Computed values

Co5Ni (space group #189), (10-10) face, 14.8 Å film; DFT-HSE06 (remark: doubtful: the run may have ended in a false, metastable or unconverged electronic or spin state); electron work function: 4.18 eV
Ba2MgAu6Al, thin film exposing the (11-20) face, about 10 Å thick (on the ordered crystal's own axes); DFT-PBEsol; electron work function: 4.04 eV